Simulation summary

Within LDA, Sb$_4$S$_3$ [R$\bar{3}$m, #166] (-1.5% equibiaxial strain in (0001), other strain components zero) is found to have a calculated bandgap energy of 0.00 eV. Within PBE0, cesium lead iodide dibromide (CsPbIBr$_2$) [Cmc2$_1$, #36] is found to have a calculated min. direct gap of 4.348 eV. In experiments on NbN (phase not stated), the shear modulus is 156 GPa (isotropic average). In experiments on NbN (ε, hexagonal, P63/mmc), the Young's modulus is 480 GPa. Within SevenNet-l3i5 (machine-learned potential), niobium nitride (NbN) [I4$_1$md, #109] is found to have a G$_H$ of 141.4 GPa, a Hill-averaged Young's modulus of 360.4 GPa, a C11 of 553.0 GPa, a C12 of 195.9 GPa, a C13 of 133.8 GPa and a C33 of 401.9 GPa. Mg$_3$Hg$_4$Se$_2$Te$_5$ [R3m, #160] was studied in PET-MAD-S 1.6 (machine-learned potential), where its volume equals 32.7 A^3/atom. Within SOGGA, CeCo₃B₂ (cerium cobalt boride) [P6/mmm, #191] is found to have a DOS within ~0.2 eV of E$_F$ of 0.530 states/eV per atom. Within SevenNet-0 (machine-learned potential), Cd$_5$HgS$_4$Se$_2$ [P3m1, #156] (remark: without LO-TO splitting) is found to have a top zone-centre optical mode of 268 cm-1. Within vdW-DF-C09, Ta2Nb2VC5 [R3m] (+0.75% biaxial strain in the (0001) plane) is found to have a DOS within ~0.2 eV of E$_F$ of 0.386 states/eV per atom. Experimentally, GeO2 (α, tetragonal, P42/mnm) has a density of 6.239 g/cm³ (293 K). germanium dioxide (GeO$_2$) [C2/m, #12] was studied in HSE06, where its D$_{calc}$ equals 2.650 g/cm3, its nearest-neighbor distance averaged over all atoms equals 1.728 angstrom, its lattice parameter a equals 11.12 angstrom, its cell parameter along the b axis equals 15.62 angstrom, its unit cell dimension c equals 9.383 angstrom and its conventional unit-cell parameter β equals 105.3 degrees.